Calculated properties

Task: estimate the r²SCAN+rVV10 result for CsPO2Se (P-1).
Answer: density 3.82 g/cm³, energy above competing phases 37 meV/atom and cohesive energy 4.40 eV/atom

Task: estimate the r²SCAN+rVV10 result for NaIrS2 (Fd-3m).
Answer: density 6.74 g/cm³, energy above competing phases 19 meV/atom and cohesive energy 4.56 eV/atom

Task: estimate the r²SCAN+rVV10 result for rhombohedral Cu2Au2Sn5 (R3m, no. 160).
Answer: density 9.69 g/cm³, energy above competing phases 40 meV/atom, cohesive energy 3.74 eV/atom and states at Fermi level 0.40 per eV per atom

Q: What does PBEsol give for trigonal CsSn2 (P-3m1, no. 164)?
A: The density is 5.07 g/cm³ and the states at Fermi level is 0.47 per eV per atom.

Q: What does r²SCAN+D4 give for orthorhombic YSCl (Pmmn, no. 59)?
A: The density is 3.22 g/cm³ and the energy above competing phases is 8 meV/atom.

Q: What does PBE give for cubic MgPtGe (F-43m, no. 216)?
A: The density is 8.53 g/cm³, the energy above competing phases is 40 meV/atom, the cohesive energy is 4.17 eV/atom and the states at Fermi level is 0.46 per eV per atom.

Task: estimate the PBEsol result for Ca2PdSiC6 (P-6m2).
Answer: density 3.56 g/cm³ and states at Fermi level 0.39 per eV per atom

Q: What does r2SCAN give for monoclinic NaSbO2 (Cc, no. 9)?
A: The density is 4.67 g/cm³ and the energy above competing phases is 44 meV/atom.

Task: estimate the r²SCAN+rVV10 result for monoclinic CsAg3Se2 (C2/m, no. 12).
Answer: density 6.65 g/cm³, energy above competing phases -20 meV/atom and cohesive energy 3.15 eV/atom

Task: estimate the r²SCAN+rVV10 result for ThRhBi (F-43m).
Answer: density 11.67 g/cm³, energy above competing phases -198 meV/atom and cohesive energy 5.87 eV/atom

Q: What does r2SCAN give for orthorhombic Li2LaPd (Cmcm, no. 63)?
A: The density is 4.87 g/cm³, the energy above competing phases is 83 meV/atom, the cohesive energy is 3.14 eV/atom and the states at Fermi level is 0.73 per eV per atom.

Q: What does r2SCAN give for tetragonal ordered Mg0.8Zn0.2PtGe (I-4, no. 82)?
A: The density is 9.17 g/cm³, the energy above competing phases is 37 meV/atom, the cohesive energy is 4.31 eV/atom and the states at Fermi level is 0.43 per eV per atom.

Task: estimate the r2SCAN result for hexagonal SrAgAs (P63/mmc, no. 194).
Answer: density 6.01 g/cm³ and cohesive energy 3.43 eV/atom

Q: What does r2SCAN give for cubic Sr3ThAuAs3 (Pm-3m, no. 221)?
A: The density is 6.33 g/cm³, the energy above competing phases is 72 meV/atom and the cohesive energy is 4.23 eV/atom.

Task: estimate the r2SCAN result for trigonal La4O5Se (P-3m1, no. 164).
Answer: density 6.41 g/cm³, energy above competing phases 9 meV/atom and cohesive energy 6.78 eV/atom

Task: estimate the r2SCAN result for alpha-NaAsF6.
Answer: density 3.24 g/cm³, energy above competing phases -184 meV/atom and cohesive energy 3.74 eV/atom

As measured, Sb2Se3 (orthorhombic, Pnma) has a density of 5.81 g/cm³.
Q: What does optB86b-vdW give for rhombohedral Sb2Se3?
A: The density is 5.90 g/cm³, the energy above competing phases is -43 meV/atom and the states at Fermi level is 0.00 per eV per atom.

Task: estimate the r²SCAN+rVV10 result for monoclinic Li11Si6As5Te22 (C2, no. 5).
Answer: density 4.58 g/cm³, energy above competing phases 76 meV/atom and cohesive energy 3.07 eV/atom

Experimentally, HfGeTe (P4/nmm) has a density of 9.88 g/cm³ (tetragonal, X-ray density).
Task: estimate the r²SCAN+D4 result for HfGeTe (P4/nmm).
Answer: density 9.03 g/cm³, energy above competing phases -30 meV/atom and states at Fermi level 0.20 per eV per atom

Q: What does r2SCAN give for orthorhombic WOs (Pnma, no. 62)?
A: The density is 20.61 g/cm³, the energy above competing phases is 141 meV/atom, the cohesive energy is 7.93 eV/atom and the states at Fermi level is 0.73 per eV per atom.

Task: estimate the r²SCAN+rVV10 result for tetragonal CaPb2Cl6 (I4/mmm, no. 139).
Answer: density 4.57 g/cm³, energy above competing phases 41 meV/atom and cohesive energy 3.68 eV/atom

Task: estimate the r2SCAN result for orthorhombic BiScO3 (Pnma, no. 62).
Answer: density 7.67 g/cm³, energy above competing phases 36 meV/atom and cohesive energy 5.50 eV/atom

Task: estimate the r2SCAN result for tetragonal NaScF4 (I4/mcm, no. 140).
Answer: density 3.45 g/cm³ and cohesive energy 5.25 eV/atom

Q: What does r2SCAN give for CaSiB (P-6m2)?
A: The density is 2.75 g/cm³, the energy above competing phases is 97 meV/atom, the cohesive energy is 4.75 eV/atom and the states at Fermi level is 0.31 per eV per atom.

Task: estimate the r2SCAN result for Ti2CoGa8 (P4/mmm).
Answer: density 7.13 g/cm³, energy above competing phases 22 meV/atom, cohesive energy 3.67 eV/atom and states at Fermi level 0.36 per eV per atom

Task: estimate the r2SCAN result for KSnCl3 (R3c).
Answer: density 2.62 g/cm³ and cohesive energy 3.20 eV/atom

Task: estimate the r2SCAN result for LiHSe (Ama2).
Answer: density 2.62 g/cm³, energy above competing phases -16 meV/atom and cohesive energy 2.89 eV/atom

Q: What does r²SCAN+rVV10 give for hexagonal Na2AuBi (P63/mmc, no. 194)?
A: The density is 7.22 g/cm³, the energy above competing phases is 43 meV/atom, the cohesive energy is 2.53 eV/atom and the states at Fermi level is 0.05 per eV per atom.

Task: estimate the PBEsol result for monoclinic Cs2U2O7 (C2/m, no. 12).
Answer: density 6.61 g/cm³

Q: What does r²SCAN+rVV10 give for orthorhombic CuMg2I5 (Cmcm, no. 63)?
A: The density is 4.63 g/cm³, the energy above competing phases is 36 meV/atom and the cohesive energy is 2.81 eV/atom.

In the lab, GeTe (R3m) shows a density of 6.19 g/cm³ (rhombohedral).
Q: What does rev-vdW-DF2 give for alpha-GeTe (R3m, no. 160)?
A: The density is 6.03 g/cm³ and the energy above competing phases is -60 meV/atom.

In the lab, PbTe (Fm-3m) shows a cohesive energy of 465 kJ/mol, or 2.41 eV per atom (heats of formation). In the lab, PbTe (cubic, Fm-3m) shows a density of 8.164 g/cm³ (298 K).
Q: What does r²SCAN+rVV10 give for hexagonal PbTe (P63/mmc, no. 194)?
A: The density is 8.04 g/cm³, the energy above competing phases is 21 meV/atom and the cohesive energy is 3.25 eV/atom.